First-principles data

erbium praseodymium cobalt silicide (ErPrCo2Si4) (Immm, no. 71)
functional: DFT (PBE)
formation energy: -0.6 eV per atom

As3 Cd6 P1 (R-3m, no. 166)
functional: PET-OMAD-S (machine-learned potential)
formation energy: 0.1 eV per atom

Cr10BSi6 (P-31m)
functional: DFT (PBE)
formation energy: -0.3 eV per atom

Ba1 Hf1 O6 Sr1 Ti1 (P4/nmm, no. 129)
functional: SevenNet-l3i5 (machine-learned potential)
formation energy: -3.2 eV per atom

Ag1 O6 Sb1 V2 (R3, no. 146)
functional: DFT (PBE)
formation energy: -1.7 eV per atom

La4Mn3CoSi4 (Pmm2)
functional: MACE-MPA-0 (machine-learned potential)
formation energy: -0.6 eV per atom

thallium nickel iron fluoride (Tl2NiFeF7) (Imma, no. 74)
functional: PBE+U
formation energy: -2.4 eV per atom

niobium vanadium silicide (NbV2Si6) (C222, no. 21)
functional: DFT (PBE)
remark: doubtful: it includes the strain energy of another functional's geometry
formation energy: -0.5 eV per atom

ZrZn3 intermetallic (Pm-3m, no. 221)
functional: SevenNet-0 (machine-learned potential)
formation energy: -0.3 eV per atom

Ge1 Pt2 Ru2 Si3 (Pm, no. 6)
functional: DFT (PBEsol)
formation energy: -0.6 eV per atom

potassium sodium tungsten oxide (K3NaW2O6) (P-3, no. 147)
functional: DFT (PBE)
remark: doubtful: it includes the strain energy of another functional's geometry
formation energy: -1.8 eV per atom

C5 Si4 Sn1 (R3m, no. 160)
functional: LAK
remark: doubtful: it includes the strain energy of another functional's geometry
formation energy: 0.1 eV per atom